formula  space group  method  mean atomic volume [Å3/atom]
Nb1 S2 Se6 W3  P3m1  vdW-DF3-opt2  20.2